DFT results

Compound & Symmetry & Theory & Calculated lowest direct bandgap [eV] & Calculated electronic band gap E_g with SOC included [eV] \\
\hline
Al2SnO4 & Ama2 & HSE06 & 4.68 & 4.66 \\